BiNbO4 (Pnna) by DFT (r2SCAN) → minimum matching area on GaN(0001) within 2% lattice mismatch 114 Å², in-plane strain for the best simple epitaxial match to (0001)-oriented GaN 11.5 %